Simulation summary

Cu1 La2 Pd6 (space group #12)
functional: r2SCAN meta-GGA
elastic constant (C46): -1.8 GPa

In3 Lu1 (space group #221)
functional: r2SCAN meta-GGA
elastic constant (C11): 92.8 GPa
elastic constant (C12): 47.2 GPa
elastic constant (C44): 26.0 GPa

phenacite-type LiZnAsO4
functional: r2SCAN meta-GGA
elastic constant (C15): -0.6 GPa

Ba4GeBr3 (space group P2/c)
functional: r2SCAN+rVV10
elastic constant (C44): 22.4 GPa
elastic constant (C55): 23.3 GPa
elastic constant (C66): 13.9 GPa
elastic constant (C15): -11.1 GPa
elastic constant (C25): 9.8 GPa
elastic constant (C35): -0.1 GPa

Cu1 O3 Ti1 (space group #2)
functional: r2SCAN meta-GGA
elastic constant (C44): 53.2 GPa
elastic constant (C55): 84.5 GPa
elastic constant (C66): 79.7 GPa
elastic constant (C14): 15.7 GPa
elastic constant (C15): -28.1 GPa
elastic constant (C16): 43.3 GPa

Eu1 Ga1 (space group #12)
functional: r2SCAN meta-GGA
elastic constant (C11): 87.3 GPa
elastic constant (C12): 21.0 GPa
elastic constant (C13): 30.9 GPa
elastic constant (C22): 81.5 GPa
elastic constant (C23): 2.8 GPa
elastic constant (C33): 69.3 GPa

double perovskite La2CoMnO6 (space group #14)
functional: r2SCAN+U
elastic constant (C46): -0.3 GPa

Ba2 Cu2 Se5 Th1 (space group #12)
functional: r2SCAN+rVV10
elastic constant (C46): 4.3 GPa